First-principles data

## Si-I, Zn–Zn complex (Zn(Si)–Zn(Si)), charge 0, spin 1, about D3d symmetry, nucleus: Si with 4 Si at 2.35 to 2.36 Å, 5.87 Å from the atom with the most spin, mean of 12 alike
HSE06 results
remark: the ground state is unsure; probably depends on the cell's size; the isotropic part lacks core polarization
smallest-magnitude principal value of the ²⁹Si hyperfine tensor: 0.40 MHz
median-magnitude eigenvalue of A(²⁹Si): 0.49 MHz
largest-magnitude principal component of A(²⁹Si): -1.19 MHz